Simulation summary

Formula  Space group  System  Method  ΔE relative to P4/nbm [meV/atom]
HfTiO₄  P4/nbm, no. 125  starting space group: Pban  PW91  0.000